Simulation summary

Q: What does DFT-r2SCAN give for HfWRe [Imma, No. 74]?
A: The cell volume per atom is 18 Å^3/atom.

Q: What does DFT-r2SCAN give for LiErO2 [I4/mcm, No. 140]?
A: The ΔHf is -2.8 eV atom⁻¹.

Q: What does DFT-PBE give for HfIrPt [P6_3/mmc, No. 194]?
A: The ΔHf is -0.9 eV atom⁻¹.

Task: estimate the r²SCAN+rVV10 result for Na4CuAuBi2 [C2/m, No. 12].
Answer: cell volume per atom 25 Å^3/atom

Task: estimate the r²SCAN+U result for Fe5Ti3O12 [P1, No. 1].
Answer: cell volume per atom 10 Å^3/atom

Q: What does DFT-r2SCAN give for Rh8Hg2Cd3Sn3 [Pm-3m, No. 221]?
A: The cell volume per atom is 16 Å^3/atom.

Q: What does DFT-r2SCAN give for Fe2CoB [Pnma]?
A: The D_calc is 7.74 g/cm3, the energy relative to competing phases is 128 meV atom⁻¹, the atomization energy per atom is 5.18 eV atom⁻¹ and the D(EF) is 0.52 per eV per atom.

Task: estimate the r²SCAN+U result for Mg3Ni2Al2O8 [C2/m, No. 12].
Answer: largest local moment 1.64 μB, magnetic polarization J 0.00 T and energy change from FM to the most stable non-FM ordering -133 meV per magnetic atom

Task: estimate the DFT-r2SCAN result for Ca4Al6O13 [I-43m].
Answer: magnetization M 0.0 μ_B/atom

Q: What does DFT-PBE give for Fe3Cr2O7F7 [P-1, No. 2]?
A: The largest local moment is 3.73 μB, the magnetic polarization J is 0.00 T and the energy change from FM to the most stable non-FM ordering is -232 meV per magnetic atom.

Q: What does DFT (LDA) give for Ba2Hg3O4I2 [C2/m, No. 12]?
A: The magnetization M is 0.0 μ_B/atom.

Task: estimate the DFT-r2SCAN result for OsIrB2 [P-6m2, No. 187].
Answer: ΔHf -0.2 eV atom⁻¹